First-principles data

FrKCl2 [#166], (11-20) surface, 4.7-Å-thick slab | HSE06 hybrid DFT | avg. NN distance r_NN: 3.083 angstrom | slab thickness between the outermost nuclei: 2.740 angstrom | shortest interatomic distance: 2.990 angstrom
Li2PbGeSe4 [I-42m], (100) surface, 10.3 Å film | HSE06 hybrid DFT | theoretical smallest direct gap: 2.456 eV
LaCoAs2 [P4/nmm], neutral La vacancy, 32-atom cell | r2SCAN+rVV10 | electronic DOS in a window of about ±0.4 eV centered on the Fermi energy: 0.557 states/eV per atom | spin polarisation in the vicinity of the Fermi level: 5.65 % | total spin moment per cell: 6.638 μB | max. atomic spin moment m_s: 0.872 μB
CdZnTe2 [#5], In_{Cd} (site 2 of 3), 1 out of 9 | r2SCAN+rVV10 | theoretical max. energy gap near E_F: 1.160 eV | theoretical HOMO-LUMO gap: 0.000 eV
YScO2 [#166], (10-10) surface, 10.2-Å-thick slab | r2SCAN meta-GGA | surface formation energy: 1.15 J/m^2
MgZn4S4Te [#160], (11-20) surface, 3.9-Å-thick slab | HISS | theoretical smallest direct gap: 4.233 eV
EuCdSn [#186], (10-10) surface, 12.7-Å-thick slab | HSE06 hybrid DFT (remark: doubtful: it includes the strain energy of another functional's geometry) | surface formation energy: 1.06 J/m^2
Hf2Zr3N4 [#164] | HSE06 hybrid DFT | electronic DOS in a window of about ±0.4 eV centered on the Fermi energy: 0.332 states/eV per atom
SnSi7C2Ge6 [#44], Si_{Ge} (q = 0) (site 1 of 3), supercell of 32 atoms | AM05 | electronic DOS in a window of about ±0.4 eV centered on the Fermi energy: 0.186 states/eV per atom
MnGaGe [#129], Re_{Mn}, 1 out of 8 | SCAN+rVV10 (remark: doubtful: it includes the strain energy of another functional's geometry) | substitutional energy: 0.12 eV
ScIn4GaN6 [#8], C_{N} (site 5 of 6), 1 out of 18 | HSE06 hybrid DFT | theoretical max. energy gap near E_F: 1.477 eV | theoretical HOMO-LUMO gap: 1.477 eV | total spin moment per cell: 1 μB | max. atomic spin moment m_s: 0.545 μB
NiCu [I41/amd] | AM05 (remark: doubtful: it includes the strain energy of another functional's geometry) | heat of formation: 0.05 eV atom⁻¹
Cs4ClI3 [#65] | HSE06 hybrid DFT | theoretical max. energy gap near E_F: 4.809 eV | theoretical HOMO-LUMO gap: 4.809 eV
CsCaSbCl6 [P312] | TASK | theoretical max. energy gap near E_F: 4.624 eV | theoretical HOMO-LUMO gap: 4.624 eV
Hf2VSnS8 [#10] | r2SCAN+D3(BJ) | heat of formation: -1.31 eV atom⁻¹
MgBeSe2 [#8], V_{Mg} (q = 0) (site 2 of 2), supercell of 48 atoms | HSE06 hybrid DFT | average outward displacement of the defect's nearest neighbors: -0.102 angstrom | maximum atomic displacement in the host lattice: 0.259 angstrom
TiPtGa [#194], Zr_{Ti}, 1 out of 12 | r2SCAN meta-GGA | electronic DOS in a window of about ±0.4 eV centered on the Fermi energy: 0.618 states/eV per atom
La2CoPtGe4 [#38], (110) surface, 4.6-Å-thick slab | DFT (PBEsol) | work function φ: 3.71 eV
K3RbLi4Te4 [#107] | DFT (PBEsol) | incompressibility: 21 GPa
RbAgC2 [#123] | N12-SX | theoretical E_g: 3.47 eV
Fe5Co6Si [#71], (001) surface, 5.9-Å-thick slab | PET-OMat-S (machine-learned potential) | surface formation energy: 2.40 J/m^2
Sr5SSe4 [#139] | r2SCAN meta-GGA | lattice constant a: 4.406 angstrom | lattice parameter c: 31.13 angstrom
V6NiP [#143] | HSE06 hybrid DFT | theoretical E_g: 0.00 eV
Co4Ni3 [#176] | MEAM (force field) (remark: without LO-TO splitting) | highest optical phonon frequency at Γ: 308 cm⁻¹